Computed values

compound; symmetry; method; result; experimental value
CaMn2O4; Cmcm; r²SCAN+U shifted to the HSE06 gap; "refractive index na at 589 nm 1.09; real part of the refractive index for E ∥ b at 589 nm 2.49; index of refraction along c at a wavelength of 589 nm 2.44"; CaMn2O4 (marokite, Pbcm): refractive index 2.1 (single crystal, at 589 nm, least principal value, approximate value), refractive index 2.42 (at 589 nm, greatest principal value, approximate)
CaCuO₂; P4/mmm; r²SCAN shifted to the HSE06 gap; "RI at 589 nm (polarization ⊥ c) 3.08; index of refraction along c at a wavelength of 589 nm 1.98"; -
CaCo₂(PO₄)₂; P1̄; r²SCAN+U shifted to the HSE06 gap; "refractive index at 589 nm in a direction 53° from the b axis 1.66; principal index of refraction at λ = 589 nm with vibration direction 26° from c 1.68; refractive index at 589 nm in a direction 44° from the a axis 1.69"; -
Pb(OH)₂; Cm; r²SCAN shifted to the HSE06 gap; "principal index of refraction at λ = 589 nm with vibration direction 6° from c 2.11; refractive index n for 589 nm light polarised nearly normal to the b–c plane 2.12; real part of the refractive index for E ∥ b at 589 nm 2.15"; Pb(OH)2 (orthorhombic, Pca21): refractive index 2.229 (at 589 nm)